DFT results

According to HISS, a hafnium-site vacancy in HfO2 (Pca2_1) (net magnetization 0 μB (q = 0), 1 μB (q = -1)) (remark: the same atoms are lower as another defect; a lower electronic state was found; such values missed their lab check) has a relaxation energy in charge state 0, from the equilibrium geometry of charge state -1 of 3.08 eV and a relaxation energy in charge state -1, from the equilibrium geometry of charge state 0 of 4.59 eV.